DFT results

Crystal	Symmetry	Method	Density of electronic states g(E) within roughly 0.2 eV on either side of the Fermi level [states/eV per atom]
Hf4CN3	Cmmm	DFT (PBEsol)	0.244